Calculated properties

Formula & System & Functional & Remark & Highest harmonic normal-mode frequency of the gas species with the glass network fixed [cm-1] & 2nd highest harmonic frequency of the guest (host atoms fixed) [cm-1] & ω_harm of the guest (3rd highest mode, fixed host) [cm-1] & 4th highest harmonic vibrational wavenumber of the guest in the rigid glass [cm-1] & 5th highest harmonic vibrational wavenumber of the guest in the rigid glass [cm-1] \\
\hline
non-crystalline GeS₂ & one HCl molecule, guest at the saddle point, in the migration bottleneck of one glass model, centred 2.34 Å from the nearest atom before gas insertion, tightest contact H to S 2.69 Å & r2SCAN+rVV10 & a learned potential made the glass; for the intact gas, which may also react with the glass; the top is approximate, as no saddle converged & 2870 & 280 & 220 & 140 & 120 \\